{"formula": "bixbyite Y₂O₃", "case": "Al_Y-Oᵢ associate, charge -2, C1 symmetry, local vibrational mode: the 5th highest of 5", "xc": "r2SCAN meta-GGA", "remark": "its lab check passed, but had no case like this; may lie within the host's longitudinal optical band", "harmonic ¹⁶O → ¹⁸O isotope shift for the defect O atom [cm^-1]": -6.2}